Computed values

With HSE06, we obtain for monoclinic Be₂SnGeP₂As₂ (C2, No. 5) a mean bond length at the Sn site for 4-fold coordination of 2.538 Å and a mean bond length at the Ge site for 4-fold coordination of 2.398 Å.